Formula & Symmetry & Theory & Quadrupole coupling size (Sb) [MHz] & Highest NQR line (Sb) [MHz] \\
\hline
Cu10Mn2Sb4S13 & I-42m & DFT-r2SCAN & 333 & 98.6 \\